Relaxed structures from a DFT study of an O vacancy near the interface of amorphous La2O3 on amorphous SiO2

They can include metastable forms and reference structures, such as a clean host or a free molecule. Learned potentials proposed many of the starting structures, and made any amorphous part.

A periodic cell (La72O247Si70), relaxed in HSE06:
389
Lattice="11 11 0 -11 11 0 0 0 26.0342" pbc="T T T"
Si 1.36 3.763 0.041
La -6.093 10.326 0.083
Si 1.351 14.879 0.063
O -5.289 8.003 0.18
La 4.82 10.3 0.184
O 5.559 7.969 0.281
O 1.02 7.991 0.4
La -9.747 11.747 0.438
O 0.957 19.114 0.377
La 1.302 11.85 0.483
O 7.323 10.669 0.622
O -3.619 10.947 0.703
La -2.374 2.861 0.769
O 2.682 3.181 0.839
O 9.887 11.317 0.83
La -2.315 14.079 0.848
O 0.073 3.261 0.889
La -0.61 6.154 0.903
O -1.015 11.327 0.93
O 0.083 14.274 0.855
O 2.693 14.334 0.869
La -0.672 17.409 1.022
O -7.974 10.51 1.069
O 2.917 10.429 1.192
La 2.903 6.813 1.372
La 2.833 17.886 1.373
O 6.162 14.149 1.529
O -4.714 14.202 1.583
O -2.285 4.754 2.212
La -3.641 8.617 2.281
O -1.448 7.756 2.446
O -5.617 10.261 2.371
O -2.316 15.945 2.42
La 7.187 8.696 2.496
O 5.296 10.355 2.491
O 0.969 16.993 2.623
O -1.457 19.265 2.58
O 1.045 5.795 2.662
O 8.549 12.848 2.828
O 4.164 5.453 2.879
O -9.836 11.677 2.854
O -2.227 13.073 2.898
O 4.111 16.604 2.907
La -4.534 5.029 2.978
O 1.341 12.011 2.964
La -4.417 12.102 3.246
La 2.519 3.687 3.267
La 9.965 10.901 3.314
La -4.571 15.823 3.264
O 2.877 8.09 3.375
La -7.834 10.657 3.401
La -0.873 11.142 3.405
La 6.33 12.258 3.409
La 2.635 14.701 3.351
O 2.731 19.265 3.38
La 2.918 10.42 3.553
O -6.763 13.045 3.59
O -2.971 10.09 3.86
O -4.559 7.384 4
O 4.358 13.484 4.019
O 6.438 7.208 4.096
La 0.213 7.402 4.119
La -1.338 3.691 4.18
La 0.345 18.603 4.183
O 7.772 10.107 4.261
La -1.32 14.848 4.449
O 0.591 9.688 4.669
O 7.159 14.812 4.753
O 0.961 3.311 4.93
La 4.066 6.867 4.945
La -6.942 7.081 4.872
O -4.1 14.221 4.986
O 0.912 14.486 4.971
O -1.089 1.476 5.078
O 0.206 20.734 5.269
O -1.252 12.455 5.377
O 3.548 4.56 5.482
O -0.863 5.611 5.58
O -4.852 11.441 5.561
O 3.567 15.87 5.613
O -0.787 16.906 5.615
O -7.831 11.504 5.812
O 6.038 12.109 5.794
La -6.36 13.489 5.815
La -3.771 9.122 5.933
O 1.88 7.117 5.952
O 1.915 18.303 6.029
La 7.35 8.578 6.096
La 5.268 14.344 6.112
La 0.932 1.116 6.163
O 2.858 10.886 6.175
La 0.943 12.41 6.199
La 8.254 12.166 6.524
La 1.383 4.936 6.673
O 5.144 8.405 6.732
La -3.068 12.713 6.712
La 1.506 16.096 6.742
O -5.841 8.266 6.796
La 1.465 9.19 6.977
O -2.256 8.095 7.413
O -1.685 14.546 7.379
La 0.601 19.657 7.413
La -2.211 5.737 7.541
La -6.61 10.411 7.481
La 4.884 10.703 7.605
O -1.837 19.271 7.647
O -2.392 3.195 7.654
O 7.295 10.385 7.702
O 1.514 2.76 7.839
O 0.006 10.898 7.803
La -1.877 16.872 7.812
O -3.602 10.669 7.901
O 10.314 11.549 7.906
O 1.338 13.887 7.918
O -4.768 5.092 8.043
O -6.027 12.825 8.172
O 5.012 13.144 8.274
O -8.675 9.839 8.355
O 0.325 17.427 8.373
O -0.156 5.31 8.515
O 2.896 9.122 8.687
O 2.871 5.527 8.832
La -6.178 6.711 8.897
O 3.008 16.346 8.85
La -1.605 9.822 9.015
La 4.507 7.314 9.057
La -0.497 2.892 9.204
La 9.109 10.137 9.263
La -7.741 14.136 9.324
La 6.961 14.19 9.34
La -0.659 13.939 9.403
La 3.112 14.001 9.394
La -4.659 11.719 9.841
O 5.178 9.471 9.892
O -6.064 9.655 9.892
O -2.158 12.295 9.91
O -1.72 16.017 10.04
O -2.46 4.692 10.175
O 8.778 12.518 10.173
La 1.117 6.155 10.352
O 0.102 19.97 10.449
O 0.023 8.53 10.471
La 1.15 17.14 10.474
La -8.509 9.882 10.634
O 1.198 3.743 10.663
O 1.148 14.796 10.741
O -8.184 12.283 10.825
La 2.784 9.91 10.877
O 2.561 12.252 10.865
O -4.959 6.614 11.018
O 6.083 6.788 11.01
O 3.11 18.39 11.075
O 3.144 7.436 11.152
O -2.672 9.807 11.215
O -4.508 13.754 11.327
O 8.417 9.975 11.545
O 4.128 14.863 11.545
O 6.502 13.515 11.645
O -6.936 14.973 11.553
La -4.699 8.826 11.662
La 6.31 8.986 11.761
La -3.036 16.448 11.86
La -2.985 5.422 12.154
La -2.64 12.245 12.233
La 8.49 12.271 12.337
Si -5.606 14.393 12.299
O -5.065 11.126 12.404
La 2.068 2.684 12.474
O 4.693 10.585 12.507
Si 5.339 14.261 12.463
O -0.364 6.351 12.635
La -0.807 8.826 12.551
La 1.966 13.668 12.568
O -0.211 17.453 12.645
La -0.752 19.86 12.641
La 4.179 17.164 12.719
O 0.016 1.614 12.846
La 4.2 6.225 12.77
O -9.45 9.696 12.94
O 0.006 12.551 12.941
O 1.498 9.77 13.043
O -2.2 14.535 13.12
O -4.999 15.662 13.078
O 1.924 5.139 13.184
O 5.933 15.553 13.219
O -2.154 3.486 13.274
O -2.883 7.684 13.314
O 1.967 16.11 13.254
O -2.829 18.55 13.326
O 4.553 13.164 13.422
O -6.266 13.281 13.362
Si -5.901 11.714 13.639
Si 0.566 5.734 13.814
O -5.367 7.756 13.833
Si 4.639 11.557 13.761
Si 0.602 16.742 13.85
O 5.673 7.747 13.901
O -1.563 10.781 13.881
O -7.328 10.974 13.886
O 9.775 10.749 14.058
Si -0.191 0.939 14.315
Si -8.752 10.261 14.257
Si -0.477 11.877 14.339
Si 1.961 10.284 14.49
O 3.214 11.339 14.514
Si -3.924 7.809 14.563
Si 7.139 7.763 14.571
O 6.014 11.395 14.648
Si -1.601 14.623 14.609
O -0.291 15.61 14.615
Si -1.492 3.595 14.731
O -0.247 4.637 14.701
O 0.948 6.942 14.887
O -9.723 11.433 14.901
O -4.926 11.615 14.932
O 1.003 17.914 14.959
O -0.899 2.144 15.211
O 0.748 11.158 15.163
O -1.158 13.142 15.159
O -8.42 9.012 15.254
O -3.74 9.235 15.316
O 7.388 9.236 15.254
O 3.503 6.446 15.424
O 2.466 9.002 15.364
O 3.567 17.449 15.434
O -2.755 15.204 15.608
O -2.68 4.152 15.712
O -3.592 6.644 15.658
Si 2.209 7.462 15.744
Si 2.294 18.495 15.731
O -3.588 17.699 15.772
Si 6.686 10.542 15.869
Si -4.314 10.566 16.001
O 5.672 15.827 16.22
O -5.36 15.856 16.172
Si -3.729 5.2 16.371
Si -3.758 16.213 16.367
Si 4.22 5.488 16.587
Si 4.257 16.492 16.611
O 7.779 11.444 16.657
O -3.138 11.291 16.834
O 3.115 4.354 16.938
O 5.477 10.169 16.874
O -5.542 10.174 16.974
O 3.136 15.377 16.971
O 2.158 18.532 17.343
O 2.067 7.414 17.358
O 1.019 2.875 17.728
O 1.001 13.911 17.727
O 4.448 6.456 17.86
O 4.492 17.482 17.869
O -3.349 5.213 17.962
Si 8.291 12.178 18.001
O -3.38 16.151 17.961
O -1.097 1.354 18.065
Si -2.654 12.148 18.101
O -1.049 12.344 18.115
Si 2.415 3.558 18.163
O -3.383 13.588 18.171
O 7.597 13.63 18.16
Si 2.413 14.555 18.166
Si 3.303 7.468 18.42
Si 5.2 9.878 18.432
Si 3.355 18.492 18.448
Si -5.771 9.906 18.539
O 3.911 8.936 18.563
O -7.529 13.42 18.597
O 3.435 13.382 18.58
Si -0.218 2.548 18.728
O -7.033 8.939 18.714
Si -0.203 13.565 18.762
O -1.187 3.846 18.859
Si -2.806 3.971 18.86
O -1.203 14.838 18.913
Si -2.827 14.938 18.887
O 6.539 9.171 19.046
O -4.412 9.233 19.142
O 4.857 11.255 19.211
O -6.106 11.298 19.288
O 7.874 11.363 19.32
O 1.993 4.536 19.391
O 1.993 15.509 19.411
O -3.042 11.422 19.48
O 2.82 6.954 19.843
Si 3.789 12.327 19.751
Si -7.205 12.363 19.774
O 2.822 17.922 19.831
Si 7.61 9.94 19.997
Si -3.365 9.996 20.118
O 0.359 2.155 20.197
O 9.051 9.235 20.237
O -8.548 11.576 20.206
O 0.394 13.162 20.223
O 2.458 11.558 20.257
O -3.288 4.057 20.396
O -1.959 9.245 20.387
O -3.324 15.015 20.425
Si 2.502 5.542 20.548
Si 2.509 16.522 20.554
O -6.615 13.22 21.01
O 4.426 13.198 20.958
O 3.84 4.864 21.131
Si -9.87 12.003 21.053
Si 1.139 12.008 21.097
O 3.844 15.835 21.137
O 0.099 21.776 21.143
O 0.092 10.797 21.248
O 0.287 19.18 21.245
O 0.294 8.194 21.295
Si -0.743 20.42 21.329
Si -0.73 9.427 21.447
O 6.815 10.157 21.375
O -4.196 10.247 21.47
O 1.464 5.916 21.743
O 1.474 16.913 21.742
Si 4.441 14.534 21.863
Si -6.601 14.568 21.898
Si -3.485 3.818 21.976
Si -3.528 14.757 22.008
O 2.816 19.103 22.25
Si 1.318 7.449 22.305
O 2.821 8.09 22.259
O 5.933 14.877 22.312
Si 1.308 18.454 22.272
O -5.104 14.884 22.355
O -9.321 12.52 22.485
O 1.682 12.539 22.529
O -3.042 13.276 22.505
O 8.047 13.365 22.502
O -2.781 5.014 22.785
O -1.466 20.473 22.761
O -1.407 9.419 22.906
Si 6.267 10.101 22.862
O -2.772 15.877 22.868
O 4.72 9.684 23.048
Si -4.705 10.064 22.954
O -6.258 9.657 23.133
O -7.49 14.324 23.228
O 3.595 14.266 23.221
Si 3.849 8.372 23.45
Si -7.155 8.334 23.454
O 6.334 11.569 23.522
O -3.838 8.926 23.694
O 7.139 9.046 23.713
O -6.134 7.13 23.755
O 4.876 7.186 23.781
O 0.843 7.684 23.825
O -4.588 11.467 23.75
Si -8.51 13.136 23.759
Si 2.495 13.171 23.787
O -2.043 18.125 23.834
O 0.814 18.678 23.788
Si 7.525 12.629 23.868
Si -2.283 19.697 23.895
Si -2.268 8.68 24.033
Si -3.442 12.632 23.952
O -1.994 7.108 24.147
Si -2.688 5.632 24.277
Si -2.679 16.692 24.262
O 8.701 11.786 24.62
O 1.338 2.859 24.671
O -2.178 11.9 24.685
O 1.399 13.998 24.668
O -7.966 8.593 24.849
O 3.047 8.672 24.843
O -10.06 10.228 24.75
O -7.601 12.27 24.758
O 3.34 12.289 24.838
O -4.168 5.871 24.913
O 0.894 10.215 24.897
O -4.019 13.734 24.938
O 6.947 13.688 24.902
O -4.13 16.993 24.927
Si 1.343 8.716 25.044
Si 1.329 19.724 24.978
Si -5.503 6.739 25.225
Si 5.476 6.745 25.247
O -1.836 4.796 25.31
O 9.12 9.225 25.366
O -1.804 16.023 25.403
O -1.99 9.321 25.486
La 4.856 14.414 25.768
O 1.447 5.333 25.902
O 4.509 5.623 25.874
Si 8.746 10.728 25.91
La -6.121 14.365 25.856
O 1.357 16.454 25.946
O 4.508 16.693 25.944
Si -2.195 10.871 25.99

A periodic cell (La72O247Si70, charge -1, net moment 1 μB), relaxed in HSE06:
389
Lattice="11 11 0 -11 11 0 0 0 26.0342" pbc="T T T"
Si 1.373 3.773 0.034
La -6.1 10.336 0.094
Si 1.35 14.881 0.062
O -5.292 8.01 0.181
La 4.831 10.309 0.197
O 5.567 7.978 0.283
O 1.02 8.001 0.404
La -9.739 11.762 0.44
O 0.972 19.119 0.376
La 1.302 11.854 0.491
O 7.333 10.671 0.613
O -3.62 10.95 0.702
La -2.359 2.859 0.781
O 2.688 3.178 0.833
O 9.895 11.328 0.825
O 0.083 3.274 0.876
La -0.597 6.147 0.918
O -1.015 11.331 0.941
La -2.313 14.102 0.878
O 0.085 14.268 0.851
O 2.69 14.33 0.867
La -0.671 17.429 1.03
O -7.984 10.506 1.072
O 2.93 10.452 1.2
La 2.912 6.838 1.391
La 2.837 17.874 1.387
O 6.158 14.148 1.542
O -4.716 14.21 1.591
O -2.257 4.74 2.221
La -3.637 8.638 2.266
O -1.461 7.744 2.442
O -5.624 10.28 2.37
O -2.334 15.962 2.428
La 7.195 8.7 2.503
O 5.314 10.36 2.491
O 0.966 17.015 2.617
O -1.445 19.269 2.576
O 1.056 5.824 2.669
O -9.826 11.709 2.842
O 8.563 12.849 2.829
La -4.517 5.074 2.946
O 4.157 5.46 2.873
O -2.231 13.083 2.915
O 4.117 16.57 2.905
O 1.339 12.023 2.966
La 2.507 3.69 3.268
La 9.984 10.897 3.317
La -4.421 12.116 3.264
La -4.58 15.835 3.278
O 2.903 8.126 3.383
O -8.239 8.251 3.38
La -7.846 10.651 3.412
La -0.878 11.164 3.424
La 6.342 12.265 3.424
La 2.618 14.657 3.367
La 2.946 10.467 3.572
O -6.771 13.058 3.592
O -2.972 10.096 3.847
O -4.561 7.393 3.979
O 4.264 13.338 4.037
O 6.435 7.205 4.089
La 0.19 7.411 4.137
La -1.367 3.676 4.221
La 0.344 18.591 4.202
O 7.787 10.096 4.264
La -1.361 14.857 4.532
O 0.563 9.697 4.693
O 7.084 14.814 4.699
O 0.939 3.314 4.926
La -6.94 7.051 4.877
La 4.053 6.883 4.953
O -4.108 14.227 4.998
O 0.88 14.468 4.975
O -1.096 1.455 5.086
O 0.294 20.763 5.205
O -1.287 12.44 5.412
O 3.531 4.562 5.47
O -0.883 5.619 5.579
O -4.844 11.453 5.558
O 3.536 15.819 5.585
O -0.758 16.904 5.621
O -7.814 11.507 5.809
O 6.076 12.111 5.796
La -6.367 13.503 5.819
La -3.771 9.117 5.919
O 1.86 7.122 5.953
O 1.935 18.288 6.025
La 7.344 8.552 6.098
La 5.245 14.307 6.104
La 0.943 1.109 6.157
O 2.85 10.875 6.177
La 0.931 12.398 6.205
La 8.282 12.1 6.565
La 1.378 4.933 6.675
O 5.114 8.39 6.711
La 1.488 16.088 6.743
O -5.839 8.253 6.782
La -3.093 12.719 6.762
La 1.452 9.191 6.994
O -2.262 8.095 7.393
O -1.668 14.574 7.354
La 0.634 19.686 7.399
La -6.578 10.41 7.474
O -1.752 19.305 7.501
O -2.374 3.188 7.606
La -2.214 5.735 7.563
La 4.874 10.662 7.618
O 7.271 10.326 7.711
O 1.53 2.749 7.83
O -0.004 10.909 7.829
O -3.65 10.643 7.893
O 10.336 11.481 7.884
O 1.362 13.876 7.906
La -1.858 16.918 7.895
O -4.775 5.083 8.032
O -6 12.846 8.168
O -8.635 9.852 8.343
O 5.015 13.122 8.27
O 0.341 17.456 8.392
O -0.157 5.283 8.504
O 2.898 9.159 8.685
O 2.857 5.51 8.817
O 3.014 16.338 8.84
La -6.181 6.712 8.903
La -1.639 9.813 9.005
La 4.485 7.278 9.076
La -0.487 2.867 9.185
La 9.101 10.039 9.285
La -7.735 14.138 9.33
La 6.974 14.174 9.309
La -0.645 13.898 9.379
La 3.129 14.001 9.391
O -2.221 12.298 9.845
O 5.163 9.443 9.901
O -6.047 9.624 9.893
La -4.683 11.716 9.856
O -1.683 15.895 10.037
O -2.462 4.705 10.138
O 8.763 12.531 10.123
La 1.084 6.145 10.365
O -0.094 8.444 10.432
O 0.142 20.067 10.41
La 1.15 17.113 10.485
La -8.527 9.888 10.628
O 1.189 3.72 10.657
O 1.17 14.775 10.734
O -8.165 12.28 10.822
La 2.877 9.916 10.886
O 2.607 12.253 10.876
O -4.961 6.614 11.018
O 5.885 6.712 11.069
O 3.053 7.425 11.129
O 3.105 18.373 11.072
O -2.687 9.829 11.211
O -4.531 13.747 11.328
O 8.428 10.073 11.587
O 6.526 13.585 11.624
O 4.125 14.881 11.553
O -6.95 14.963 11.568
La -4.705 8.829 11.665
La 6.394 8.918 11.71
La -3.046 16.49 11.786
La -2.992 5.419 12.128
La -2.644 12.272 12.21
La 8.5 12.295 12.309
Si -5.611 14.399 12.314
O -5.069 11.127 12.408
La 2.068 2.677 12.476
La -0.823 8.819 12.527
O 4.798 10.586 12.481
Si 5.348 14.287 12.458
O -0.375 6.343 12.65
La 1.981 13.66 12.566
O -0.182 17.458 12.646
La -0.786 19.848 12.601
La 4.172 17.172 12.726
O 0.011 1.613 12.84
La 4.197 6.232 12.751
O -9.456 9.674 12.94
O -0.006 12.558 12.892
O 1.499 9.758 13.009
O -2.206 14.565 13.099
O -5 15.661 13.091
O 1.903 5.113 13.196
O 5.927 15.574 13.235
O -2.142 3.518 13.276
O -2.888 7.682 13.307
O 1.974 16.096 13.274
O 4.588 13.163 13.402
O -6.268 13.28 13.378
O -2.831 18.55 13.355
Si -5.909 11.71 13.641
Si 4.683 11.554 13.732
Si 0.557 5.729 13.828
O -5.369 7.761 13.844
O 5.67 7.773 13.894
O -1.564 10.789 13.857
O -7.336 10.966 13.877
Si 0.609 16.741 13.859
O 9.773 10.74 14.06
Si -8.762 10.255 14.249
Si -0.199 0.932 14.306
Si -0.477 11.889 14.297
Si 1.967 10.287 14.448
O 3.234 11.325 14.442
Si -3.921 7.803 14.561
Si 7.125 7.771 14.583
Si -1.611 14.639 14.587
O -0.3 15.621 14.621
Si -1.492 3.6 14.738
O -0.259 4.654 14.742
O 6.024 11.416 14.67
O 0.954 6.947 14.887
O -9.725 11.435 14.89
O -4.94 11.597 14.938
O 1.01 17.905 14.977
O 0.767 11.187 15.111
O -1.159 13.152 15.122
O -0.9 2.145 15.204
O -8.422 9.017 15.262
O 2.461 9.016 15.348
O -3.727 9.224 15.324
O 7.38 9.234 15.288
O 3.507 6.459 15.43
O 3.574 17.458 15.445
O -2.761 15.202 15.606
O -2.69 4.131 15.726
O -3.583 6.635 15.652
Si 2.213 7.476 15.737
Si 2.296 18.501 15.738
O -3.617 17.7 15.786
Si 6.683 10.549 15.882
Si -4.309 10.556 16
O -5.369 15.844 16.184
O 5.673 15.83 16.232
Si -3.726 5.196 16.372
Si -3.768 16.208 16.364
Si 4.216 5.494 16.587
Si 4.262 16.502 16.619
O 7.774 11.442 16.686
O -3.131 11.294 16.821
O 3.103 4.366 16.939
O 5.46 10.188 16.878
O -5.524 10.159 16.989
O 3.14 15.389 16.984
O 2.071 7.441 17.354
O 2.162 18.54 17.352
O 1.019 2.876 17.735
O 1.009 13.917 17.731
O 4.444 6.458 17.866
O 4.499 17.492 17.878
O -3.344 5.219 17.965
Si 8.289 12.182 18.021
O -3.383 16.145 17.96
O -1.099 1.36 18.076
Si -2.645 12.146 18.089
O -1.041 12.349 18.103
Si 2.415 3.562 18.163
O -3.378 13.583 18.173
O 7.595 13.636 18.181
Si 2.421 14.558 18.173
Si 3.303 7.476 18.42
Si 5.204 9.885 18.436
Si 3.358 18.498 18.455
O 3.92 8.939 18.581
Si -5.764 9.905 18.553
O -7.525 13.423 18.589
O 3.442 13.38 18.577
Si -0.218 2.553 18.735
O -7.031 8.945 18.73
Si -0.199 13.567 18.758
O -1.184 3.853 18.867
Si -2.804 3.981 18.868
O -1.2 14.839 18.909
Si -2.825 14.936 18.885
O 6.554 9.181 19.029
O -4.415 9.227 19.172
O 4.866 11.256 19.227
O -6.098 11.303 19.289
O 7.882 11.376 19.35
O 1.997 4.532 19.4
O 2.004 15.501 19.427
O -3.027 11.412 19.465
O 2.809 6.958 19.839
Si 3.795 12.332 19.754
Si -7.199 12.37 19.769
O 2.821 17.922 19.834
Si 7.618 9.937 19.997
Si -3.354 9.999 20.126
O 0.361 2.159 20.204
O 9.061 9.234 20.232
O -8.543 11.584 20.201
O 0.393 13.161 20.22
O 2.463 11.565 20.258
O -3.282 4.077 20.404
O -1.951 9.242 20.395
O -3.315 15.011 20.426
Si 2.506 5.546 20.55
Si 2.517 16.524 20.562
O -6.608 13.231 21.001
O 4.429 13.21 20.958
O 3.85 4.875 21.129
Si -9.863 12.006 21.053
Si 1.142 12.013 21.098
O 3.858 15.848 21.145
O 0.109 21.775 21.14
O 0.098 10.8 21.247
O 0.294 19.18 21.246
O 0.304 8.197 21.3
Si -0.735 20.421 21.327
O 6.813 10.121 21.373
Si -0.721 9.429 21.453
O -4.167 10.281 21.482
O 1.473 5.919 21.748
O 1.482 16.915 21.75
Si 4.447 14.541 21.87
Si -6.594 14.577 21.893
Si -3.477 3.832 21.983
Si -3.521 14.76 22.01
O 2.824 19.107 22.246
Si 1.328 7.453 22.311
O 2.831 8.094 22.263
O 5.94 14.878 22.319
Si 1.316 18.459 22.276
O -5.097 14.89 22.351
O -9.312 12.519 22.484
O 1.685 12.546 22.527
O -3.037 13.281 22.513
O 8.065 13.384 22.51
O -2.78 5.033 22.789
O -1.464 20.477 22.755
O -1.395 9.427 22.913
Si 6.272 10.105 22.864
O -2.766 15.882 22.869
Si -4.694 10.079 22.959
O -6.246 9.663 23.112
O 4.724 9.694 23.058
O -7.483 14.328 23.22
O 3.596 14.273 23.221
Si -7.145 8.345 23.449
Si 3.855 8.38 23.457
O 6.345 11.585 23.493
O -3.829 8.937 23.694
O 7.146 9.065 23.729
O -6.127 7.139 23.754
O 4.886 7.196 23.784
O 0.851 7.688 23.828
O -4.587 11.479 23.763
Si -8.501 13.14 23.757
Si 2.497 13.177 23.788
O -2.046 18.133 23.825
O 0.824 18.687 23.79
Si 7.534 12.638 23.867
Si -2.276 19.705 23.896
Si -2.26 8.69 24.039
Si -3.437 12.641 23.964
O -1.984 7.118 24.149
Si -2.681 5.645 24.285
Si -2.674 16.698 24.264
O 8.708 11.785 24.611
O 1.348 2.873 24.661
O -10.056 10.237 24.749
O -2.173 11.905 24.688
O 1.4 14.003 24.664
O -7.955 8.612 24.84
O 3.051 8.677 24.849
O -7.595 12.273 24.755
O 3.345 12.294 24.836
O -4.158 5.889 24.921
O 0.899 10.221 24.896
O -4.011 13.747 24.947
O 6.95 13.684 24.91
O -4.126 16.998 24.93
Si 1.347 8.721 25.049
Si 1.34 19.735 24.98
Si -5.501 6.746 25.226
O -1.832 4.802 25.313
Si 5.482 6.753 25.252
O 9.139 9.229 25.364
O -1.796 16.037 25.404
O -1.985 9.331 25.492
La 4.855 14.41 25.786
O 1.466 5.342 25.903
O 4.513 5.634 25.878
Si 8.757 10.732 25.906
La -6.113 14.378 25.871
O 1.357 16.455 25.948
O 4.515 16.694 25.941
Si -2.192 10.881 25.997
